DFT results

## Y2AgSi3 [Imm2]
r²SCAN results
reflectance (λ = 450 nm): 48 %
reflectance (λ = 550 nm): 46 %
reflectance (λ = 633 nm): 49 %
reflectance (λ = 650 nm): 50 %